First-principles data

crystal  functional  remark  result
CH3Br* → CH3* + Br* on Mo(321)  harmonic transition-state theory on optB88-vdW//rev-vdW-DF2  the same calculation in rev-vdW-DF2 missed its lab check on barriers  log10 of the forward rate constant in s⁻¹ (200 °C) 12.1; log10 of the forward rate constant in s⁻¹ (300 °C) 12.2; log10 of the forward rate constant in s⁻¹ (400 °C) 12.3; log10 of the backward rate constant in s⁻¹ (300 °C, per site at unit coverages) -10.8; log10 of the reaction probability per collision from the gas (300 °C) 0.0
the reaction CH3C(C)CHC(CH2)CH2* → CH3C(C)CC(CH2)CH2* + H* on Ru(10-15)  harmonic transition-state theory on r2SCAN+rVV10//rev-vdW-DF2  the same calculation in rev-vdW-DF2 missed its lab check on barriers  log10 of the forward rate constant in s⁻¹ (200 °C) 7.1; log10 of the forward rate constant in s⁻¹ (300 °C) 8.3; log10 of the forward rate constant in s⁻¹ (400 °C) 9.1; log10 of the backward rate constant in s⁻¹ (300 °C, per site at unit coverages) 6.9